Computed values

At the DFT-PBEsol level, K2CoI4 in P21/m (+1.6% biaxial strain in the (001) plane) shows a first-shell Co bond distance (max.) of 2.544 Å and a perpendicular strain ε⊥ along the (001) normal of -1.508 %.
According to DFT-r2SCAN, orthorhombic Co₂Ni₃Si₁₀ in Immm (-1.5% uniaxial strain along [100]) has a first-shell Co bond distance (max.) of 2.307 Å and an average Poisson strain of 0.453 %.
At the DFT-PBEsol level, orthorhombic CrCoBr₄ in Cmmm (at 4 GPa) shows a first-shell Co bond distance (max.) of 2.481 Å and a relative volume change of -6.819 %.
At the DFT-PBE level, Mn2CoNi in Pmmm (+2.4% biaxial strain in the (010) plane) shows a first-shell Co bond distance (max.) of 2.575 Å and a perpendicular strain ε⊥ along the (010) normal of -2.145 %.
According to DFT-PBEsol, CoRuNi2Ge4 in Pm (-2.4% uniaxial strain along [010]) has a first-shell Co bond distance (max.) of 2.578 Å and an average Poisson strain of 0.858 %.
At the DFT-PBEsol level, orthorhombic dicobalt germanide in Pnma (+1% biaxial strain in the (010) plane) shows a first-shell Co bond distance (max.) of 2.773 Å and a perpendicular strain ε⊥ along the (010) normal of -0.920 %.
At the DFT-PBEsol level, orthorhombic cobalt digermanide in Cmce (+0.5% biaxial strain in the (001) plane) shows a first-shell Co bond distance (max.) of 2.520 Å and a perpendicular strain ε⊥ along the (001) normal of -0.330 %.
At the DFT-PBEsol level, orthorhombic CoFe in Cmm2 (+1.5% biaxial strain in the (010) plane) shows a first-shell Co bond distance (max.) of 2.451 Å and a perpendicular strain ε⊥ along the (010) normal of -1.182 %.
According to DFT-PBEsol, monoclinic CoNi₇Si₃Ge in Pm (+1.2% uniaxial strain along [001]) has a first-shell Co bond distance (max.) of 2.674 Å and an average Poisson strain of -0.416 %.
At the DFT-PBE level, orthorhombic WMoCo₂Al₄ in Pmm2 (+1% biaxial strain in the (001) plane) (remark: not the ground state) shows a first-shell Co bond distance (max.) of 2.925 Å and a perpendicular strain ε⊥ along the (001) normal of -1.001 %.
According to DFT-PBE, monoclinic RuIrCo₂ in C2/m (+1.6% uniaxial strain along [010]) has a first-shell Co bond distance (max.) of 2.680 Å and an average Poisson strain of -0.368 %.
According to DFT-PBE, orthorhombic Ce₂CoAgIn in Pmc2₁ (+1% biaxial strain in the (100) plane) has a first-shell Co bond distance (max.) of 2.892 Å and a perpendicular strain ε⊥ along the (100) normal of -1.193 %.
At the DFT-PBEsol level, monoclinic PdPtCo₂O₄ in C2/m (+1.5% biaxial strain in the (100) plane) shows a first-shell Co bond distance (max.) of 1.901 Å and a perpendicular strain ε⊥ along the (100) normal of -0.804 %.
At the DFT (LDA) level, TiVCo2Si2 in P21/m (-1% biaxial strain in the (001) plane) shows a first-shell Co bond distance (max.) of 2.286 Å and a perpendicular strain ε⊥ along the (001) normal of 0.811 %.
According to PBE+D3(BJ), CoSnH3 in Cmcm (+3% uniaxial strain along [001]) has a first-shell Co bond distance (max.) of 1.614 Å and an average Poisson strain of -0.508 %.
According to DFT-PBE, orthorhombic MoCoCu₂ in Amm2 (+2% uniaxial strain along [100]) has a first-shell Co bond distance (max.) of 2.671 Å and an average Poisson strain of -0.481 %.